DFT results

Within PBEsol on r2SCAN+rVV10 geometries, a shorted ferroelectric capacitor whose IrO2(110) electrodes meet the P4mm PbTiO3(001) film with their O planes (11 cation planes thick, ending in TiO2, rutile IrO2 strained to fit the film, abrupt single-domain model) (remark: the same calculation in HSE06 missed its lab check; an electrode reconstructed; a band edge is near the Fermi level in r2SCAN+rVV10, so carriers may spill into the film) is found to have an electron Schottky barrier height with polarization pointing away from the interface of 1.42 eV, an electron Schottky barrier height with polarization pointing toward the interface of 0.98 eV, a Schottky barrier for holes ΦBp (P away from the contact) of 0.23 eV and a φBp at the interface where P points from the film into the electrode of 0.68 eV.
Within PBEsol with a finer k-mesh on r2SCAN+rVV10 geometries, a wurtzite Al0.86Sc0.14N(0001) capacitor with Co(0001) electrodes under short-circuit boundary conditions (8 cation planes across the film, ordered cation sublattice with zigzag chains of the minority species, film's in-plane lattice imposed on hcp Co, abrupt interfaces and a single domain assumed) (remark: the same calculation in HSE06 missed its lab check; an electrode reconstructed) is found to have an electron Schottky barrier height with polarization pointing away from the interface of 1.57 eV, an electron Schottky barrier height with polarization pointing toward the interface of 1.77 eV, a Schottky barrier for holes ΦBp (P away from the contact) of 1.82 eV and a φBp at the interface where P points from the film into the electrode of 1.62 eV.